Simulation summary

When a surface In atom (bonded to 3 P, and to O of the adsorbate; 0.4 Å below the adsorbate-free surface's top heavy atom) beside reacted H2O2 (split into O (on P) and H2O (on In)) on bare InP(110) (coverage 0.68 per nm²) is calculated with HSE06 ΔSCF on r2SCAN+rVV10 geometries (remark: its lab check passed, but had no case like this; other products may be lower), the binding energy offset of the indium 3d5/2 photoemission peak from the substrate's own peak is -0.02 eV.
We ran r2SCAN ΔSCF on r2SCAN+rVV10 geometries on an In atom (in C2H6In; bonded to 2 C, and to 2 O of the surface) of the adsorbed product of the step O-H* + InMe3 → O-InMe2* + CH4 on α-quartz SiO₂(10-10) with 7.6 vicinal ≡Si-OH per nm² (coverage 0.76 × 10¹⁴ cm⁻²) (remark: not checked against measurements; the product may have lower forms) and found that its indium 3d5/2 core-electron binding energy relative to that of In bonded to 3 C in an isolated In(CH₃)₃ molecule is 0.11 eV, its ΔBE_initial(In 3d5/2) vs. In bonded to 3 C in gaseous InMe3 is 0.76 eV and its core-hole screening contribution to the In 3d5/2 BE shift, referenced to In bonded to 3 C in gaseous TMI is -0.65 eV.
We ran r2SCAN ΔSCF on r2SCAN+rVV10 geometries on an In atom (in C10H14InO4; bonded to 4 O, and to 2 O of the surface) of the adsorbed product of the step O-H* + In(acac)3 → O-In(acac)2* + Hacac on hydroxylated wurtzite ZnO(0001), with 5.6 bridging OH per nm² (coverage 0.92 per nm²) (remark: not checked against measurements; the slab has an unscreened polarization field; the product may have lower forms) and found that its core-level In 3d5/2 binding-energy shift (relative to In bonded to 6 O in gaseous In(acac)3) is -2.01 eV, its initial-state part of the In 3d5/2 shift (relative to In bonded to 6 O in gaseous In(acac)3) is -1.01 eV and its final-state (screening) part of the In 3d5/2 shift (relative to In bonded to 6 O in gaseous In(acac)3) is -1.00 eV.
We ran PBEsol ΔSCF on r2SCAN+rVV10 geometries on a surface In atom (bonded to 4 O, and to Cl of the adsorbate; 0.9 Å below the adsorbate-free surface's top heavy atom) beside reacted TaCl5 (split into Cl4Ta (on In and O) and Cl (on In)) on adsorbate-free In₂O₃(111) in the bixbyite structure (coverage 0.56 × 10¹⁴ cm⁻²) (remark: its lab check passed, but had no case like this; other products may be lower) and found that its binding energy offset of the indium 3d5/2 photoemission peak from the substrate's own peak is 0.44 eV.
We ran PBEsol ΔSCF on r2SCAN+rVV10 geometries on an In atom (bonded to 3 C, and to O of the surface) of intact adsorbed InMe3 on MgO(111) after surface hydroxylation, with 13.1 OH/nm² in bridging positions (coverage 1.09 × 10¹⁴ cm⁻²) (remark: not checked against measurements) and found that its indium 3d5/2 core-electron binding energy relative to that of In bonded to 3 C in an isolated In(CH₃)₃ molecule is -3.27 eV.